LuGaO₃ (#185) was studied in r2SCAN+rVV10, where its atomic volume equals 12 A^3/atom.